Compound & Space group & System & Functional & Calculated band gap [eV] & measured \\
\hline
Li4OBr2 & I4/mmm & (100) surface, 3.9 Å film & HSE12s & 5.3 & - \\
Zr2TiSnTe8 & P2/m & sheet, 1 layer & HSE06+D3(BJ) & 0.0 & - \\
Br1 H1 O1 Sr1 & C2/m & (010) slab, 8.5 Å film & MS1 & 4.7 & - \\
Hf4 N4 Sc1 & I4/m & (001) slab, 4.5 Å film & HSE06 & 0.0 & - \\
Ir1 Rh1 Si2 Zn4 & - & (11-20) film, about 8 Å thick, with Pt for the outermost Ir & HISS & 0.0 & - \\
ordered Li$_4$OBr$_{1.5}$Cl$_{0.5}$ & Amm2 & - & LAK & 5.8 & - \\
Cl1 K1 Mo1 O5 P1 & P4/nmm & (100) slab, 12.9 Å film & HISS & 3.7 & - \\
BeCu2Br4 & I-42m & (100) surface, 5.6 Å film & r2SCAN+SOC & 2.8 & - \\
LaCO & C2/m & (010) surface, 5.9 Å film & HSE06+D3(BJ) & 4.0 & - \\
Co2 Ni1 Rh1 & P4mm & (110) slab, 5.4 Å film & rMS-RPBEl & 0.0 & - \\
Na & Im-3m & (111) surface, 4.8 Å film & r2SCAN & 0.0 & bulk Na (bcc, Im-3m): band gap 0 eV (a metal, no gap) \\
I6 Mn1 Rb2 & Fm$\bar{3}$m & - & PBEsol+SOC & 0.0 & - \\